First-principles data

Formula & Space group & System & Functional & Remark & Result \\
\hline
Ir (iridium) & Fm-3m, no. 225 & in shear on (001) along [100], other stresses relaxed & r²SCAN & - & stiffness of the softest long-wavelength acoustic mode at a shear strain of 7% 144.9 GPa; stiffness of the softest long-wavelength acoustic mode at a shear strain of 10.5% 85.4 GPa \\
amorphous InGaZnO$_4$ with a low mass density of 5.24 g cm⁻³ & - & Zn atom (bonded to 4 O; 3.58 Å from the defect) at an O vacancy holding one H (charge +1; as H on metal; the missing O was bonded to 1 In, 1 Ga and 1 Zn; nearest metals Ga at 1.5 Å, Zn at 2.4 Å, In at 3.3 Å, Zn at 3.4 Å and Zn at 3.4 Å) & LAK on r2SCAN geometries & such values missed their lab check; a learned potential made the glass & ⁶⁷Zn NQCC (C_Q) -19.2 MHz \\
polar-oriented GaN with SiO$_2$ overlayers & - & Ga atom (bonded to 4 N at 1.94 to 1.97 Å; 4.9 Å from the defect's centre; 5.9 Å into the GaN from the interface at the Ga face (0001) of GaN) at interstitial H (charge -1; 5.2 Å into the GaN from the interface at the Ga face (0001) of GaN) in a stack & r2SCAN ΔSCF on HSE06 geometries & atoms' shifts narrowly missed their lab check; one small model of the interface & Ga 2p binding energy shift with respect to the same atom without the defect -0.30 eV \\
short-circuited SrIrO$_3$(001)/wurtzite AlN(0001)/SrIrO$_3$(001) capacitor with SrO-terminated electrodes & - & 8 cation planes thick, cubic perovskite SrIrO3 strained to fit the film, abrupt single-domain model & r2SCAN+rVV10 & not checked against measurements & mean bulk cation–anion polar displacement along the out-of-plane direction 0.59 Å \\
free pair of neutral nitrogen atoms & - & lowest electronic state found, relative to the separate atoms & scalar-relativistic Hartree-Fock & not checked against measurements & interaction energy ΔE$_{int}$ at 0.25 Å 763.6 eV; interaction energy ΔE$_{int}$ at 0.3 Å 521.7 eV; interaction energy ΔE$_{int}$ at 0.35 Å 377.1 eV; interaction energy ΔE$_{int}$ at 0.4 Å 278.2 eV; interaction energy ΔE$_{int}$ at 0.45 Å 201.5 eV; interaction energy ΔE$_{int}$ at 0.5 Å 142.5 eV \\
4H-SiC & P63mc & Cl on C's site, on the hexagonal site of C, net spin 0 μB at charge +1 and 1 μB at charge 0 & HISS & the spin is unsure; such values missed their lab check & E$_{em}$ for electron capture at q = +1 (vertical, if radiative) 0.14 eV; vertical excitation energy from the defect level to the CBM, initial charge state 0 1.62 eV; vertical emission energy for radiative hole capture at charge state 0 2.06 eV; E$_{abs}$ for hole photoemission to the valence band from q = +1 (vertical) 3.54 eV \\
gas-phase dissociative electron attachment e⁻ + SiPh(OMe)2 → SiPh(OMe) + OCH3⁻ & - & - & B2GP-PLYP-D3(BJ)//ωB97X-D3(BJ) & not checked against measurements & thermochemical threshold at 0 K 1.76 eV \\
(111) face of silicon with one hydrogen atom chemisorbed on each outermost atom & - & band of the antisymmetric C-H stretch of CH3 bonded to N (6 modes per cell) at the reacting site after the step Si-H* + Hf(NEtMe)4 → Si-Hf(NEtMe)3* + HNEtMe, 1.2 nm² cell & r2SCAN+rVV10 & the product may have lower forms & intensity-weighted average harmonic wavenumber 3013 1/cm; Morse-corrected vibrational frequency 2878 1/cm; ν̃_harm with H replaced by ²H 2230 1/cm \\
the product complex of the gas-phase ligand exchange HfF4 + AlH(CH3)2 → HfHF3 + Al(CH3)2F & - & singlet & ωB97X-D3(BJ) & - & aluminum–fluorine distance for the bond that the reaction forms 1.83 Å; bond order (Mayer) of the Al–F bond formed on going from reactants to products 0.56 \\
methylated a-SiO$_2$ representing SiOCH, with surface densities of 2.8 nm⁻² for Si-CH$_3$ and 1.4 nm⁻² for OH & - & reaction Ru(tmm)(CO)3 → Ru(tmm)(CO)2* + CO (Ru(tmm)(CO)3 = tricarbonyl(trimethylenemethane)ruthenium), 1.45 nm² cell, gas at 10 Pa & transition-state theory on rev-vdW-DF2//r2SCAN+rVV10 & this method missed its lab check on sticking probabilities; one patch of a glass that a learned potential made; the slab may have a lower form; with estimated vibrations & log10 of the net rate per site in s⁻¹ at 150 °C, for this reaction in the absence of competing ones -15.7; log10 of the net rate per site in s⁻¹ at 250 °C, for this reaction in the absence of competing ones -12.8; log10 of the net rate per site in s⁻¹ at 350 °C, for this reaction in the absence of competing ones -10.9; log10 of the net rate per site in s⁻¹ at 450 °C, for this reaction in the absence of competing ones -9.4 \\
Cu(111) (clean surface) & - & ordered monolayer of the thiol C11H24OS (R-SH → RS* + ½ H2, R = 11-hydroxyundecyl), 3.64 molecules per nm², 1 per cell & r2SCAN+rVV10 on rev-vdW-DF2 geometries & this kind of calculation missed its lab check; without the metal adatoms that real thiolates bind; such changes were mostly too negative & work function difference (coated minus uncoated) -1.23 eV \\
Ge substituting for In near the a-HfO$_2$/a-In$_2$O$_3$ interface & - & 3.1 Å into the amorphous In2O3 from interface 1 & HSE06 & one site in one model; a metastable level; the glass itself may hold the carrier; includes a wider rearrangement of the stack; this method missed its lab check & +2/+1 trap level above the valence band edge of amorphous In$_2$O$_3$ 0.81 eV \\